{"compound": "reactant complex (RC) of the protolysis Ga(C2H5)3(g) + PH3(g) → Ga(C2H5)2(PH2)(g) + C2H6(g)", "system": "singlet state", "method": "ωB97X-D3(BJ)", "S − S(separated reactants) at 298 K and 1 bar [J/(mol K)]": -145.8, "Hirshfeld charge of the first reactant fragment [e]": -0.23}
{"compound": "otherwise clean InP(111)A-2×2", "system": "reaction Cl* + H* → HCl(g) (recombinative desorption) at two bonded surface atoms (In-Cl and P-H), 1.80 nm² cell", "method": "ωB97M-V//r²SCAN+rVV10", "remark": "not checked against measurements", "reaction energy to the separated products [eV]": 1.47, "reaction energy to the adsorbed products, before desorption [eV]": 1.13, "E_des (product) [eV]": 0.34}
{"compound": "reaction Ir(EtCp)(chd)* → Ir(cyclo[C(CHCH3)CHCHCHCH])(chd)* + H* on Ir(211) precovered with 7.7 NH per nm²", "system": "1.82 nm² cell, chd: 1,3-cyclohexadiene", "method": "harmonic transition-state theory on rev-vdW-DF2", "remark": "this method missed its lab check on clean surfaces' barriers; may be too fast, as any rise to the separated fragments isn't counted", "log10 of the reactive sticking probability at 300 °C, assuming no blocking by the layer": 0.0}
{"compound": "H3O⁺-promoted acid hydrolysis of the Si–N bond at the SiF2-NH unit of the silicon nitride model ring SiF2NH(SiH2NH) in water", "system": "1 M etchant, +3 explicit H2O, direct reaction, no adduct formed", "method": "LC-ωPBE-D3(BJ)/SMD//B3LYP-D4", "remark": "this method missed its lab check", "relative Gibbs energy of the pre-reactive complex (25 °C, separated reactants as zero) [kJ mol⁻¹]": 34.8, "free energy of the product complex with respect to the isolated reactants at 25 °C [kJ mol⁻¹]": -106.4}